gaseous RhCp(PMe3), name: (cyclopentadienyl)(trimethylphosphine)rhodium; binary-encounter-Bethe (BEB) theory on G0W0 levels//ωB97X-D3(BJ) (remark: not checked against measurements; a ground state's spin is unsure); peak total electron-impact ionization cross section 35.2 Å²; electron energy at the peak of the ionization cross section 68 eV
gaseous Ti(MeCp)H3, name: trihydrido(methylcyclopentadienyl)titanium; binary-encounter-Bethe (BEB) theory on Hartree-Fock orbitals with an ωB97M-V threshold (remark: not checked against measurements); peak total electron-impact ionization cross section 17.5 Å²; electron energy at the peak of the ionization cross section 74 eV
gaseous NbO(OH), name: hydroxooxoniobium; binary-encounter-Bethe (BEB) theory on G0W0 levels//ωB97X-D3(BJ) (remark: not checked against measurements); peak total electron-impact ionization cross section 9.35 Å²; electron energy at the peak of the ionization cross section 78 eV
gaseous Ba(OH), name: hydroxobarium; binary-encounter-Bethe (BEB) theory on G0W0 levels//ωB97X-D3(BJ) (remark: this method missed its lab check; too low, as an outer core shell is left out); peak total electron-impact ionization cross section 8.75 Å²
gaseous SbH2(NHMe), name: dihydrido(methylamido)antimony; binary-encounter-Bethe (BEB) theory on Hartree-Fock orbitals with an ωB97M-V threshold (remark: this method missed its lab check); peak total electron-impact ionization cross section 10.8 Å²
gaseous NBr, name: nitrogen monobromide; binary-encounter-Bethe (BEB) theory on G0W0 levels//ωB97X-D3(BJ) (remark: this method missed its lab check); peak total electron-impact ionization cross section 5.62 Å²
gaseous ScCl3(py), name: trichloro(pyridine)scandium; binary-encounter-Bethe (BEB) theory on Hartree-Fock orbitals with an ωB97M-V threshold (remark: not checked against measurements); peak total electron-impact ionization cross section 23.4 Å²; electron energy at the peak of the ionization cross section 74 eV
gaseous V(OH)2, name: dihydroxovanadium; binary-encounter-Bethe (BEB) theory on G0W0 levels//ωB97X-D3(BJ) (remark: not checked against measurements); peak total electron-impact ionization cross section 8.63 Å²; electron energy at the peak of the ionization cross section 88 eV
gaseous InH(NH2), name: amidohydridoindium; binary-encounter-Bethe (BEB) theory on Hartree-Fock orbitals with an ωB97M-V threshold (remark: this method missed its lab check); peak total electron-impact ionization cross section 7.33 Å²
gaseous MoCp2F2, name: bis(cyclopentadienyl)difluoromolybdenum; binary-encounter-Bethe (BEB) theory on G0W0 levels//ωB97X-D3(BJ) (remark: not checked against measurements); peak total electron-impact ionization cross section 31.9 Å²; electron energy at the peak of the ionization cross section 78 eV
gaseous Ti(O)H, name: hydridooxotitanium; binary-encounter-Bethe (BEB) theory on G0W0 levels//ωB97X-D3(BJ) (remark: not checked against measurements); peak total electron-impact ionization cross section 6.70 Å²; electron energy at the peak of the ionization cross section 76 eV
gaseous Si(CH2SiMe3)Cl3, name: trichloro(trimethylsilylmethyl)silane; binary-encounter-Bethe (BEB) theory on Hartree-Fock orbitals with an ωB97M-V threshold (remark: this method missed its lab check); peak total electron-impact ionization cross section 25.4 Å²
gaseous Sc(allyl)3, name: tris(allyl)scandium; binary-encounter-Bethe (BEB) theory on G0W0 levels//ωB97X-D3(BJ) (remark: not checked against measurements); peak total electron-impact ionization cross section 29.5 Å²; electron energy at the peak of the ionization cross section 70 eV
gaseous Ti(OiPr)2, name: diisopropoxotitanium; binary-encounter-Bethe (BEB) theory on G0W0 levels//ωB97X-D3(BJ) (remark: not checked against measurements); peak total electron-impact ionization cross section 25.9 Å²; electron energy at the peak of the ionization cross section 76 eV
gaseous ZrCl3(SMe), name: trichloro(methanethiolato)zirconium; binary-encounter-Bethe (BEB) theory on G0W0 levels//ωB97X-D3(BJ) (remark: not checked against measurements); peak total electron-impact ionization cross section 21.2 Å²; electron energy at the peak of the ionization cross section 68 eV
gaseous ZnHCl, name: chlorohydridozinc; binary-encounter-Bethe (BEB) theory on Hartree-Fock orbitals with an ωB97M-V threshold (remark: this method missed its lab check); peak total electron-impact ionization cross section 6.54 Å²